DFT results

Task: estimate the r2SCAN on PBEsol geometries result for Y on Ta's site at the ⟨100⟩ edge dislocation in Ta in Im-3m (Burgers vector ⟨100⟩, line along ⟨011⟩, glide plane (011), one defect per 9.3 Å of line) (remark: this method missed its lab check).
Answer: dislocation binding energy Eb (Eb > 0 means attraction) 2.41 eV

Q: What does DFT (r2SCAN) give for Cu on Ga's site at the As core of the perfect 60° dislocation in GaAs in F-43m (Burgers vector 1/2⟨110⟩, line along ⟨110⟩, glide plane (111), core structure: glide set, with a 5/7 ring and a single period, one defect per 16.0 Å of line) (remark: this method missed its lab check in Si)?
A: The dislocation binding energy with the Fermi level at the middle of the band gap, positive if attractive, defect charge -2 in the bulk and 0 at the dislocation core is 0.71 eV, the defect–dislocation interaction energy at defect charge q = +1, with attraction counted as positive is 1.28 eV, the defect–dislocation interaction energy at defect charge q = 0, with attraction counted as positive is 1.14 eV, the defect–dislocation interaction energy at defect charge q = -1, with attraction counted as positive is 0.46 eV and the defect–dislocation interaction energy at defect charge q = -2, with attraction counted as positive is 0.37 eV.